DFT results

With GGA-PBEsol, we obtain for substitutional silver on the palladium site in Ca2 Cu1 P2 Pd1 (P-6m2) (1 of 4 replaced) a ΔE_sub of 0.9 eV.
With HSE, we obtain for the (100) surface of Ca2AlF8 (C2/m) (13.1 Å film) (remark: doubtful: it includes the strain energy of another functional's geometry) an E_surf of 0.6 J m-2.
Calculations on Ga substituting for Zn in CdHg2ZnS4 (R3m) (1 in 4) with HSE (remark: doubtful: it includes the strain energy of another functional's geometry) yield a ΔE_sub of 1.1 eV.
With GGA-PBEsol, we obtain for substitutional antimony on the tin site in Mg2 Si1 Sn1 Sr1 (I4mm) (1 of 5 replaced) an electronic DOS in a window of about ±0.4 eV centered on the Fermi energy of 0.386 states/eV per atom.
With GGA-PBEsol, we obtain for substitutional hafnium on the zirconium site (6-fold site) in C4 Sc2 Zr3 (C2/m) (1 of 9 replaced) a ΔE_sub of -0.1 eV.
Calculations on the (010) face of As1 Ba2 Ge1 N1 (P21/m) (10.4 Å thick film) with HSE yield an ionization potential (IP) of 3.1 eV.
Calculations on substitutional gallium on the magnesium site in Mg1 O1 (Fm-3m) (1 of 16 replaced) with mBJ yield a total magnetization of the cell of 1 Bohr magnetons and a highest spin magnetic moment among all atomic sites of 0.470 Bohr magnetons.
Calculations on the (11-20) surface of BiGaO3 (R-3) (5.2 Å film) with r²SCAN yield an ionization potential (IP) of 6.7 eV.
Calculations on Cu2 La1 (I41/amd) with LDA yield an electronic DOS in a window of about ±0.2 eV centered on the Fermi energy of 0.661 states/eV per atom.
Calculations on substitutional gallium on the magnesium site (site 2 of 2) in Mg3 O8 V2 (Cmce) (1 of 6 replaced) with GGA-PBEsol yield a ΔE_sub of 3.2 eV.
With HSE, we obtain for substitutional zirconium on the lanthanum site (15-fold site) in La1 Pt1 Sn2 (P21/m) (1 of 8 replaced) an electronic DOS in a window of about ±0.4 eV centered on the Fermi energy of 0.294 states/eV per atom.
With GGA-PBEsol, we obtain for ordered Mg0.75Hg0.25Se (P-43m) an electron effective mass of 0.13 m₀.
With HSE, we obtain for TaTi7N4 (Immm) (close pair) (remark: doubtful: it includes the strain energy of another functional's geometry) a pair interaction energy E_int (negative values indicate attraction) of 0.145 eV.
Calculations on a neutral titanium vacancy defect (site 2 of 2) in C3 Si2 Ti1 (Cm) (relative to the pure elements, supercell of 48 atoms) with PET-OMat-S (machine-learned potential) yield a ΔEf of 5.7 eV.
Calculations on Cd2 Hg4 S3 Se3 (P1) with HSE (remark: doubtful: it includes the strain energy of another functional's geometry) yield a formation energy referenced to the Cc phases of CdHg2Se3 and CdHg2S3 of 7.003 meV per atom.
With PET-MAD-S 1.6 (machine-learned potential), we obtain for Pd2 Pt3 Zn4 (P-3m1) a softest optical mode frequency at q = 0 (negative if unstable) of 65.17 cm-1.
Calculations on C2 Ge16 Pb1 Si1 (Pm) with r²SCAN yield a calculated VBM–CBM gap of 0.0 eV.
Calculations on the (100) face of ordered GaP0.2Sb0.8 (Imm2) (8.5 Å thick film) with MGGAC yield an electron affinity (EA) of 4.0 eV.
With MEAM (force field), we obtain for the (110) surface of AgCu9 (P4/mmm) (5.5 Å film) an E_surf of 1.2 J m-2.
With SevenNet-l3i5 (machine-learned potential), we obtain for Al2 Nb1 W12 (I4/m) an elastic-constant Debye temperature TD of 291.5 K.
With HSE, we obtain for the (110) face of Nb1 Ta1 V1 W1 (F-43m) (9.0 Å thick film) an electronic DOS in a window of about ±0.2 eV centered on the Fermi energy of 0.854 states/eV per atom.
With GGA-PBEsol, we obtain for the (110) face of Cu1 Ni1 Pd1 (I4mm) (5.6 Å thick film) a WF of 5.0 eV.
Calculations on Ga1 Ge1 Pt2 Y1 (P4/nmm) with HSE yield a calculated VBM–CBM gap of 0.0 eV.
With r²SCAN, we obtain for substitutional chlorine on the sulfur site (2-fold site) in ordered In0.5Al0.5S (C2/m) (1 of 16 replaced) an electronic DOS in a window of about ±0.4 eV centered on the Fermi energy of 0.053 states/eV per atom.
Calculations on the (100) surface of Hf2WGa2 (P4/mbm) (3.4 Å film) with SevenNet-l3i5 (machine-learned potential) yield an E_surf of 2.0 J m-2.
With optB86b-vdW, we obtain for a neutral H interstitial in Ca4La2As3O2 (I4/mmm) (44-atom cell, from the pure elements) (remark: doubtful: it includes the strain energy of another functional's geometry) a ΔEf of -0.7 eV.
With MS0, we obtain for a (110) film of Nb4W3Mo4 (about 9 Å thick (on the ordered crystal's own axes)) an electronic DOS in a window of about ±0.2 eV centered on the Fermi energy of 0.720 states/eV per atom.
With SevenNet-0 (machine-learned potential), we obtain for Lu2Ge2O7 (C2/m) a Hill shear modulus of 52.29 GPa, a polycrystalline Young's modulus (Hill) of 139.2 GPa, a maximum zone-centre phonon frequency ω_max of the modelled cell of 935.2 cm-1, a polycrystalline Poisson's ratio ν (Hill average) of 0.331, a polycrystalline longitudinal elastic wave velocity vl of 5.586 km/s and an aggregate shear-wave velocity VS of 2.805 km/s.
With MACE-MPA-0 (machine-learned potential), we obtain for Zn2Ge3O8 (C2/m) a formation energy from the elements of -1.7 eV atom⁻¹.
With PBEsol+DMFT, we obtain for a (11-20) surface slab of C1 Ir1 V2 (~7 Å thick, indexed on the ordered crystal's axes) a maximum long-time d-shell magnetic moment in the paramagnetic phase of 0.344 Bohr magnetons, a maximum short-time (τ = 0) d-shell moment of 1.869 Bohr magnetons and a mass enhancement m*/m of 1.215.
Calculations on ScPd4ZnIn2 (Immm) with MACE-MPA-0 (machine-learned potential) (remark: doubtful: it relaxed to a cell whose proportions differ from the given one's by over 8%) yield a Hill shear modulus of 29.05 GPa, a polycrystalline Young's modulus (Hill) of 79.97 GPa, a maximum zone-centre phonon frequency ω_max of the modelled cell of 204.1 cm-1, a polycrystalline Poisson's ratio ν (Hill average) of 0.377, a polycrystalline longitudinal elastic wave velocity vl of 3.968 km/s and an aggregate shear-wave velocity VS of 1.765 km/s.
Calculations on Au2 Se4 Sn1 Sr1 (I222) with r²SCAN yield an electron effective mass of 0.41 m₀.